{"compound": "rhombohedral double perovskite Ba2BiSbO6", "method": "DFT (r2SCAN)", "energy relative to the Fm-3m structure [meV/atom]": -7.61}
{"compound": "zirconium(IV) sulfide", "space_group": "Pca2_1", "method": "GFN1-xTB (tight binding)", "energy relative to the Fm-3m structure [meV/atom]": -80.43}
{"compound": "tetragonal potassium hexachlorostannate(IV)", "method": "PBE+D3", "remark": "doubtful: it includes the strain energy of another functional's geometry", "energy relative to the Fm-3m structure [meV/atom]": 3.32}
{"compound": "cuprous telluride", "space_group": "Imm2", "method": "revPBE+D3", "remark": "doubtful: it includes the strain energy of another functional's geometry", "energy relative to the Fm-3m structure [meV/atom]": -55.96}
{"compound": "anticotunnite rubidium sulphide", "method": "SevenNet-l3i5+D3(BJ) (machine-learned potential)", "energy relative to the Fm-3m structure [meV/atom]": -4.76}
{"compound": "tetragonal potassium hexabromostannate(IV)", "space_group": "P4/mnc", "method": "DFT-PBEsol", "remark": "doubtful: it includes the strain energy of another functional's geometry", "energy relative to the Fm-3m structure [meV/atom]": -9.55}
{"compound": "rhombohedral Ba2BiTaO6", "method": "MACE-MPA-0+D3(BJ) (machine-learned potential)", "energy relative to the Fm-3m structure [meV/atom]": -17.81}
{"compound": "simple cubic barium bismuth oxide", "system": "initialized in Pm-3m symmetry", "method": "MACE-MPA-0 (machine-learned potential)", "energy relative to the Fm-3m structure [meV/atom]": 0.00}